r²SCAN+SOC gives gold incorporated on the platinum sublattice (site 2 of 3) in Pt5Rh6Ta (Cmmm, no. 65) (site fraction 1/15) a D(E) averaged from about 0.4 eV below to about 0.4 eV above EF of 1.066 states/eV per atom.
TM gives gallium incorporated on the aluminum sublattice in AlAu (Cmcm, no. 63) (site fraction 1/12) a D(E) averaged from about 0.4 eV below to about 0.4 eV above EF of 0.260 states/eV per atom.